{"compound": "Cu3NdBa2O6", "space_group": "P4/mmm", "method": "r2SCAN+U", "mean Bader charge (Ba) [e]": 1.54, "mean Bader charge (Nd) [e]": 2.19, "mean Bader charge (Cu) [e]": 0.85, "mean Bader charge (O) [e]": -1.31}
{"compound": "ZnPt4Sr2Si3", "space_group": "P-4m2", "method": "r2SCAN", "mean Bader charge (Sr) [e]": 1.42, "mean Bader charge (Pt) [e]": -1.37, "mean Bader charge (Zn) [e]": 0.43, "mean Bader charge (Si) [e]": 0.74}
{"compound": "Sr2Ca6Ir", "space_group": "Fm-3m", "method": "r2SCAN", "mean Bader charge (Sr) [e]": 0.74, "mean Bader charge (Ca) [e]": 0.40, "mean Bader charge (Ir) [e]": -3.89}
{"compound": "C11H17NO3S", "space_group": "P-1", "method": "r2SCAN+rVV10", "mean Bader charge (C) [e]": 0.05, "mean Bader charge (H) [e]": 0.10, "mean Bader charge (O) [e]": -1.33, "mean Bader charge (N) [e]": -1.49, "mean Bader charge (S) [e]": 3.23}
{"compound": "C11H18Cl2N4OPdS", "space_group": "P-1", "method": "r2SCAN+rVV10", "mean Bader charge (Cl) [e]": -0.64}
{"compound": "C8H15F6N2P", "space_group": "P21/m", "method": "r2SCAN+rVV10", "mean Bader charge (C) [e]": 0.31, "mean Bader charge (H) [e]": 0.07, "mean Bader charge (P) [e]": 4.00, "mean Bader charge (N) [e]": -1.32, "mean Bader charge (F) [e]": -0.83}
{"compound": "ordered Mg1.5Zn0.5Sn", "space_group": "Ibam", "method": "r2SCAN", "mean Bader charge (Mg) [e]": 1.50, "mean Bader charge (Zn) [e]": -0.25, "mean Bader charge (Sn) [e]": -2.12}
{"compound": "Ni5LaP3", "space_group": "Cmcm", "method": "r2SCAN", "mean Bader charge (La) [e]": 1.58, "mean Bader charge (Ni) [e]": 0.07, "mean Bader charge (P) [e]": -0.65}
{"compound": "RuCa6Sr2", "space_group": "Fm-3m", "method": "r2SCAN", "mean Bader charge (Sr) [e]": 0.57, "mean Bader charge (Ca) [e]": 0.53, "mean Bader charge (Ru) [e]": -4.30}
{"compound": "Mg3Zr2", "space_group": "R-3m", "method": "r2SCAN", "mean Bader charge (Mg) [e]": 0.30, "mean Bader charge (Zr) [e]": -0.44}
{"compound": "LuAgCs2F6", "space_group": "Fm-3m", "method": "r2SCAN", "mean Bader charge (Cs) [e]": 0.92, "mean Bader charge (Ag) [e]": 0.79, "mean Bader charge (Lu) [e]": 2.32, "mean Bader charge (F) [e]": -0.82}
{"compound": "Sn7Co5", "space_group": "I4mm", "method": "r2SCAN", "mean Bader charge (Co) [e]": -0.35, "mean Bader charge (Sn) [e]": 0.25}
{"compound": "AlMnTe4", "space_group": "P2/m", "method": "r2SCAN+rVV10", "mean Bader charge (Mn) [e]": 0.84, "mean Bader charge (Al) [e]": 1.94, "mean Bader charge (Te) [e]": -0.69}
{"compound": "Al12Ru4Y3", "space_group": "P63/mmc", "method": "r2SCAN", "mean Bader charge (Y) [e]": 1.54, "mean Bader charge (Ru) [e]": -4.56, "mean Bader charge (Al) [e]": 1.14}
{"compound": "In2Zn3Sr3", "space_group": "Cmcm", "method": "r2SCAN", "mean Bader charge (Sr) [e]": 1.30, "mean Bader charge (Zn) [e]": -0.81, "mean Bader charge (In) [e]": -0.73}
{"compound": "hexagonal NiCoP", "space_group": "P-62m", "method": "r2SCAN", "mean Bader charge (Co) [e]": 0.14, "mean Bader charge (Ni) [e]": 0.28, "mean Bader charge (P) [e]": -0.42}
{"compound": "KLiPu2Te4", "space_group": "Cmcm", "method": "r2SCAN+rVV10", "mean Bader charge (K) [e]": 0.82, "mean Bader charge (Li) [e]": 0.87, "mean Bader charge (Pu) [e]": 1.61, "mean Bader charge (Te) [e]": -1.23}
{"compound": "Na2Cr2SiSe6", "space_group": "C2/m", "method": "r2SCAN", "mean Bader charge (Na) [e]": 0.86, "mean Bader charge (Cr) [e]": 1.27, "mean Bader charge (Si) [e]": 1.82, "mean Bader charge (Se) [e]": -1.01}
{"compound": "Ga3Ru2Li", "space_group": "Cmmm", "method": "r2SCAN", "mean Bader charge (Li) [e]": 0.84, "mean Bader charge (Ru) [e]": -0.78, "mean Bader charge (Ga) [e]": 0.24}
{"compound": "GaLiNa2I4", "space_group": "P2/m", "method": "r2SCAN+rVV10", "mean Bader charge (Na) [e]": 0.86, "mean Bader charge (Li) [e]": 0.92, "mean Bader charge (Ga) [e]": 0.55, "mean Bader charge (I) [e]": -0.80}
{"compound": "Ga2CoCa", "space_group": "Cmcm", "method": "r2SCAN", "mean Bader charge (Ca) [e]": 1.36, "mean Bader charge (Co) [e]": -0.73, "mean Bader charge (Ga) [e]": -0.32}
{"compound": "OsBeCaO5", "space_group": "C2/c", "method": "r2SCAN", "mean Bader charge (Ca) [e]": 1.63, "mean Bader charge (Be) [e]": 1.76, "mean Bader charge (Os) [e]": 2.61, "mean Bader charge (O) [e]": -1.20}
{"compound": "Ba3NaSi23", "space_group": "Pm-3n", "method": "r2SCAN", "mean Bader charge (Na) [e]": 0.82, "mean Bader charge (Ba) [e]": 1.28, "mean Bader charge (Si) [e]": -0.20}
{"compound": "Ti2TaZn", "space_group": "P4/mmm", "method": "r2SCAN", "mean Bader charge (Ti) [e]": 0.91, "mean Bader charge (Ta) [e]": -0.79, "mean Bader charge (Zn) [e]": -1.02}
{"compound": "EuAgScS3", "space_group": "C2/m", "method": "r2SCAN", "mean Bader charge (Ag) [e]": 0.36, "mean Bader charge (Eu) [e]": 1.54, "mean Bader charge (Sc) [e]": 1.87, "mean Bader charge (S) [e]": -1.26}
{"compound": "CdCaNa2Sb2", "space_group": "Pmc21", "method": "r2SCAN+rVV10", "mean Bader charge (Na) [e]": 0.81, "mean Bader charge (Ca) [e]": 1.41, "mean Bader charge (Cd) [e]": 0.10, "mean Bader charge (Sb) [e]": -1.56}
{"compound": "Na5YMo4O16", "space_group": "I41/a", "method": "r2SCAN", "mean Bader charge (Na) [e]": 0.90, "mean Bader charge (Y) [e]": 2.34, "mean Bader charge (Mo) [e]": 2.73, "mean Bader charge (O) [e]": -1.11}
{"compound": "Ga2SrP2", "space_group": "R-3m", "method": "r2SCAN", "mean Bader charge (Sr) [e]": 1.40, "mean Bader charge (Ga) [e]": 0.62, "mean Bader charge (P) [e]": -1.32}
{"compound": "Sc3Ir4P4", "space_group": "Immm", "method": "r2SCAN", "mean Bader charge (Sc) [e]": 1.61, "mean Bader charge (Ir) [e]": -0.65, "mean Bader charge (P) [e]": -0.56}
{"compound": "Sr3ScSb3", "space_group": "P21/c", "method": "r2SCAN+rVV10", "mean Bader charge (Sr) [e]": 1.42, "mean Bader charge (Sc) [e]": 1.48, "mean Bader charge (Sb) [e]": -1.91}
{"compound": "YbTl", "space_group": "Pm-3m", "method": "r2SCAN", "mean Bader charge (Yb) [e]": 1.27, "mean Bader charge (Tl) [e]": -1.27}
{"compound": "orthorhombic tantalum(V) nitride", "method": "r2SCAN", "mean Bader charge (Ta) [e]": 2.70, "mean Bader charge (N) [e]": -1.62}